DFT results

With DFT-PBE, we obtain for Cd1 Mn1 O6 Ti2 in R3, no. 146 (sheared by +2.4% between the [11-20] and [0001] axes) an average nearest-neighbour interatomic distance of 1.943 Å, a shortest bond length from Ti to its first coordination sphere of 1.881 Å and a maximum first-shell Ti–neighbour separation r_max of 2.135 Å. Calculations on HfTe2 in P-3m1 with DFT (LDA) yield a volume per atom of 27.4 Å3/atom.